DFT results

Formula; Symmetry; Theory; Compression modulus [GPa]
cubic SrSnO₃; Pm3̄m; r²SCAN+D3(BJ); 174